Computed values

Within DFT-r2SCAN, Fe3Co3Pd4 in P3m1, no. 156 is found to have a volume of 13.1 A^3/atom.